compound; space group; theory; result
NaV₃P₃O₁₂; Ima2; r²SCAN; "nearest neighbours (P–O) 1.51 Å; nearest neighbours (V–O) 2.00 Å; nearest neighbours (Na–O) 2.55 Å"
Zn4TeSe3; P-43m; r2SCAN+rVV10; "nearest neighbours (Zn–Se) 2.46 Å; nearest neighbours (Zn–Te) 2.58 Å"
PdPtSe4; P2/m; r2SCAN+rVV10; "nearest neighbours (Pt–Se) 2.50 Å; nearest neighbours (Pd–Se) 2.52 Å"
Gd6MoO12; R-3; r²SCAN; "nearest neighbours (Mo–O) 1.94 Å; nearest neighbours (Gd–O) 2.22 Å"
InCuS₂; Pna2₁; r²SCAN; "nearest neighbours (Cu–S) 2.30 Å; nearest neighbours (In–S) 2.48 Å"
ICl₃; P2₁/c; r2SCAN+rVV10; nearest neighbours (I–Cl) 2.40 Å
B-Nb₂O₅; -; r²SCAN; nearest neighbours (Nb–O) 1.80 Å
RuNiCa₂O₆; C2/m; r²SCAN; "nearest neighbours (Ni–O) 1.90 Å; nearest neighbours (Ru–O) 1.92 Å; nearest neighbours (Ca–O) 2.27 Å"
C₁₉H₁₃BrO₃S; P1̄; r2SCAN+rVV10; "nearest neighbours (C–H) 1.08 Å; nearest neighbours (C–O) 1.35 Å; nearest neighbours (C–C) 1.37 Å; nearest neighbours (O–S) 1.44 Å; nearest neighbours (C–Br) 1.89 Å"
Ba4MnGa2S6F4; Cmce; r²SCAN; "nearest neighbours (Ga–S) 2.24 Å; nearest neighbours (Mn–S) 2.61 Å; nearest neighbours (Ba–F) 2.64 Å"
MgTi3N4; Cmmm; r²SCAN; "nearest neighbours (Ti–N) 2.09 Å; nearest neighbours (Mg–N) 2.14 Å"
Nb₂HfTe₂; I4/mmm; r2SCAN+rVV10; "nearest neighbours (Nb–Te) 2.86 Å; nearest neighbours (Hf–Nb) 2.99 Å"
Cr2P5O16; P2/c; r²SCAN; "nearest neighbours (P–O) 1.49 Å; nearest neighbours (Cr–O) 1.88 Å"
NbTiO₄; Cm; r²SCAN; "nearest neighbours (Nb–O) 1.89 Å; nearest neighbours (Ti–O) 1.91 Å"
Y₄C₂Te; R3̄m; r2SCAN+rVV10; "nearest neighbours (Y–C) 2.51 Å; nearest neighbours (Y–Te) 3.07 Å"
Ag₂SbF₈; C2/m; r2SCAN+rVV10; "nearest neighbours (Sb–F) 1.89 Å; nearest neighbours (Ag–F) 2.22 Å"
Al₂Ba₃N₄; Pnna; r²SCAN; "nearest neighbours (Al–N) 1.90 Å; nearest neighbours (Ba–N) 2.64 Å"
Fe₃LaBa₂O₉; P3̄m1; r²SCAN; "nearest neighbours (Fe–O) 1.92 Å; nearest neighbours (La–O) 2.69 Å; nearest neighbours (Ba–O) 2.78 Å"
Cr₂Te₂IBr; Pmm2; r2SCAN+rVV10; "nearest neighbours (Cr–Br) 2.55 Å; nearest neighbours (Cr–I) 2.71 Å; nearest neighbours (Cr–Te) 2.72 Å"
VO₂; Pca2₁; r2SCAN+U; nearest neighbours (V–O) 1.77 Å
GaF₃; R3̄c; r²SCAN; nearest neighbours (Ga–F) 1.89 Å
CuSb₆O₁₆S₂; P1̄; r2SCAN+rVV10; "nearest neighbours (O–S) 1.46 Å; nearest neighbours (Cu–O) 1.94 Å; nearest neighbours (Sb–O) 2.00 Å"
NbTaSe; P4/nmm; r2SCAN+rVV10; "nearest neighbours (Nb–Se) 2.66 Å; nearest neighbours (Ta–Se) 2.82 Å"
ordered Mg₀.₅Cd₀.₅Te; R3m; r2SCAN+rVV10; "nearest neighbours (Mg–Te) 2.79 Å; nearest neighbours (Cd–Te) 2.82 Å"